Q: What does PBEsol+DMFT give for Fe$_4$Al$_3$Si (P4/mmm)?
A: The maximum PM-phase persistent d-shell moment is 0.546 μB, the maximum short-time (τ = 0) d-shell moment is 1.702 μB and the m*/m$_{band}$ is 1.581.